{"formula": "Si(100)-(2×1) passivated with one H per dimer atom (two per dimer)", "case": "etch step H(g) → H (on the site's own Si), with the surface's Ge-Si parted (the first reaction of H• near the Si-Si dimer bond of (*Ge)2(*SiH)SiH; Ge in place of two of the site's Si neighbours), 1.18 nm² cell", "xc": "r²SCAN+rVV10", "zero-point vibrational energy correction to the reaction energy, separated reactants to product [eV]": 0.20}